At the DFT (PBEsol) level, Ru3Ge7 in Im-3m, #229 shows a shear modulus of 40 GPa and a Young's modulus of 110 GPa.
At the DFT (r2SCAN) level, VSCl in C2/m, #12 shows a shear modulus of 15 GPa and a Young's modulus of 38 GPa.
According to DFT (r2SCAN), Pt3Au2 in R-3m, #166 has a shear modulus of 42 GPa and a Young's modulus of 120 GPa.
At the DFT (r2SCAN) level, Ta2Te2Se in P21/m shows a shear modulus of 38 GPa and a Young's modulus of 95 GPa.
According to DFT (r2SCAN), Rb2CuTaSe4 in Fddd, #70 has a shear modulus of 9 GPa and a Young's modulus of 23 GPa.
At the DFT (r2SCAN) level, Ca3TeO6 in R-3, #148 shows a shear modulus of 51 GPa and a Young's modulus of 133 GPa.
According to DFT (r2SCAN), Li6ZnO4 in P4_2/nmc, #137 has a shear modulus of 66 GPa and a Young's modulus of 160 GPa.
At the r2SCAN+U level, CuMg14HgO16 in Pmmm, #47 shows a shear modulus of 107 GPa and a Young's modulus of 264 GPa.